DFT results

Task: estimate the r2SCAN result for La2RuRh4B4 (Fmmm).
Answer: mean Bader atomic volume of lanthanum 19.6 Å^3, mean Bader atomic volume of ruthenium 17.4 Å^3, mean Bader atomic volume of rhodium 16.0 Å^3 and mean Bader atomic volume of boron 8.9 Å^3

Q: What does r2SCAN give for W5Mo7 (C2/m)?
A: The mean Bader atomic volume of tungsten is 16.5 Å^3 and the mean Bader atomic volume of molybdenum is 15.2 Å^3.